{"compound": "BaSiN2", "space_group": "I-42d", "method": "PBEsol+D3(BJ)", "remark": "without LO-TO splitting", "top optical phonon [cm⁻¹]": 967}
{"compound": "Zn2Sn2SeTe3", "space_group": "P3m1", "method": "HSE06", "calculated band gap [eV]": 0.89}